{"compound": "polar Pca2₁ phase of Hf0.5Zr0.5O2 with 12.5 cat.% La and compensating vacancies on 3.12% of O sites", "system": "(001) film, biaxial strain ε = +2%, one quasi-random cation arrangement in a Hf14Zr14La4O62 cell", "method": "r2SCAN+rVV10", "remark": "not checked against measurements; the polar phase is strongly distorted", "ε_r^S (static, mean)": 28.4, "clamped out-of-plane dielectric constant of the film (static)": 31.9, "⟨ε_∞⟩": 4.78, "static dielectric constant along the long a axis at fixed strain": 23.6, "ε_b at fixed strain (static)": 29.7, "static dielectric constant parallel to the polarization axis c at constant strain": 31.9}